DFT results

Within r²SCAN, the (100) surface of SrCoRuO5 (C2/c) (on: cation) (remark: with the NH3 split) is found to have an adsorption energy of NH3 on a metal or metalloid ion of -1.31 eV and an adsorption energy of H2O on a metal or metalloid ion less that of NH3 of 0.44 eV.

Within r²SCAN, the (0001) surface plane of LiTaO2 (P63/mmc, no. 194) is found to have an adsorption energy of NH3 on a metal or metalloid ion of -0.61 eV.

Within r2SCAN+U, the (10-1) surface of Ca2TaMoO6 (P21/m) is found to have an adsorption energy of NH3 on a metal or metalloid ion of -1.18 eV.

Within r2SCAN+U with 4.5 eV on Fe, the (001) surface plane of Fe2GaO2(BO3) (Pbam, no. 55) (on: cation, u: Fe 4.5) is found to have an adsorption energy of NH3 on a metal or metalloid ion of -1.14 eV.

Within r²SCAN, the (110) surface of Ti3Sn2O10 (P-421m) (on: cation) is found to have an adsorption energy of NH3 on a metal or metalloid ion of -1.89 eV.

Within r2SCAN+U, the (130) surface plane of orthorhombic Ni3(AsO4)2 (remark: with the NH3 split) is found to have an adsorption energy of NH3 on a metal or metalloid ion of -2.32 eV.

The (010) surface plane of Sr4LaO(BO3)3 (Cm, no. 8) (on: cation) was studied in r²SCAN (remark: with the NH3 split), where its adsorption energy of NH3 on a metal or metalloid ion equals -2.35 eV.

Within r²SCAN, the (100) surface plane of Ba4Zr3TiO12 (I4mm, no. 107) is found to have an adsorption energy of NH3 on a metal or metalloid ion of -1.05 eV.